DFT results

r2SCAN+rVV10 run on bare TiN(100) slab, reaction Si(nPr)Cl3 → Si(nPr)Cl2* + Cl* (Si(nPr)Cl3 = trichloro(propyl)silane), supercell area of 1.16 nm² finished: Bader charge of the reacting Ti atom at the transition state = 1.87 e, Bader charge of the reacting Si atom at the transition state = 2.97 e, Bader charge of the reacting Cl atom at the transition state = -0.75 e
r2SCAN+rVV10 run on amorphous TiO2 with 4.1 OH per nm², reaction C6H6N* + H* → aniline at a full inhibitor layer of aniline (bound by aniline + OH* → C6H6N* + H2O; 2.7 per nm²), 1.46 nm² cell (remark: one patch of a glass that a learned potential made) finished: Bader charge of the reacting Ti atom at the transition state = 2.28 e, Bader charge of the reacting O atom at the transition state = -1.23 e, Bader charge of the reacting H atom at the transition state = 0.59 e, Bader charge of the reacting N atom at the transition state = -1.26 e
r2SCAN+rVV10 run on bare C54-TiSi2(001), reaction Hf(NEtMe)4 → C12H31HfN4* + H* (by C-H scission, with further changes of bonds; Hf(NEtMe)4 = tetrakis(ethylmethylamido)hafnium), 1.57 nm² cell (remark: other bonds change too; the slab has a lower form) finished: Bader charge of the reacting Ti atom at the transition state = 1.28 e, Bader charge of the reacting C atom at the transition state = 0.56 e, Bader charge of the reacting H atom at the transition state = -0.43 e